First-principles data

compound, case, functional, remark, BE(Mo 3d5/2) relative to the Fermi edge with single-line experimental calibration [eV], molybdenum 3d5/2 core-electron binding energy shift (ΔCEBE) from the same level in the substrate [eV]
clean Mo(110), "surface Mo atom (bonded to H and 10 Mo, and to 2 C of the adsorbate; 0.1 Å above the adsorbate-free surface's top heavy atom; one of 2 alike) beside the adsorbed product of the step ZnEt* → Zn* + Et* (earlier: ZnEt2 dissociates at its bond to Et), surface coverage 0.89 nm⁻²", PBEsol ΔSCF on r²SCAN+rVV10 geometries, "its lab check passed, but had no case like this; the product may have lower forms", 227.86, -0.03